At the r2SCAN level, the Ba₂Mg(NH₂)₆(01-15) surface [R-3] shows a surface energy σ of 0.15 J/m2.
According to r2SCAN, the Mn₄RhAl(1 1 5) surface [Amm2] has a surface energy σ of 1.86 J/m2.
At the r2SCAN level, La₂Fe₅Ir₁₂ [R-3m] shows a calculated electronic band gap of 0.00 eV.
At the r2SCAN+rVV10 level, the (0001) surface of CsRb2TlAt4 [R-3m] shows a surface energy σ of 0.23 J/m2.
At the r2SCAN level, FeAlB [I4₁/amd] shows a mean atomic volume of 10.1 Å³ per atom.
According to r2SCAN, ScZrN [P63mc] has a density of 5.33 g/cm³, a signed distance to the hull of all other phases (positive above) of 38 meV atom⁻¹, an atomisation energy per atom of 6.26 eV atom⁻¹ and a density of states at the Fermi energy of 0.38 per eV per atom.
At the r2SCAN+U level, Li₂CoO₂ [I4₁/acd] shows a total magnetic moment per atom of 0.00 μB per atom.
According to r2SCAN+rVV10, Bi₂CrS₄ [C2/m] has a highest magnetic moment on any atom of 2.83 μ_B, a saturation magnetisation μ_0M_s of 0.00 T and a ferromagnetic stabilization energy relative to the lowest competing magnetic order of -3 meV per magnetic atom.
According to PBEsol+DMFT at 600 K with a fixed double counting, D019 Co3Pt [P63/mmc] (double counting: fixed, bands: pbesol, kelvin: 600) has a proportion of states on the magnetic ions at the poorer edge of the DMFT band gap, defined as 0 if the gap is absent or set by a broad band of 0.00 %.
When Ca2SiO4 (β (larnite), P21/c) is measured, the formation enthalpy is -2255 kJ/mol (298.15 K). According to r2SCAN, Ca2SiO4 [Fd-3m] has a heat of formation of -3.10 eV atom⁻¹.
At the r2SCAN level, La2Rh3C2 [Cmmm] shows a heat of formation of -0.40 eV atom⁻¹.
According to G₀W₀@r2SCAN, CsAg(NO₃)F [P-6m2] has a lowest direct Eg^QP (G0W0 from r2SCAN) of 5.79 eV and a lowest direct bandgap relative to the fundamental bandgap (one-shot GW from r2SCAN) of 0.73 eV.
According to r2SCAN+rVV10, Ga₂O₂(SeO₃) [P2₁/c] has a heat of formation of -1.60 eV atom⁻¹.
At the r2SCAN level, the (20-25) surface of Nb3O [R-3c] shows a surface energy σ of 2.09 J/m2.
At the r2SCAN level, MnInGaAlO₆ [P3m1] shows a highest magnetic moment on any atom of 2.95 μ_B, a saturation magnetisation μ_0M_s of 0.00 T and a ferromagnetic stabilization energy relative to the lowest competing magnetic order of -150 meV per magnetic atom.
At the r2SCAN level, Cs₂Pt [P6₃/mmc] (non-spin-polarized) shows a heat of formation of -0.09 eV atom⁻¹.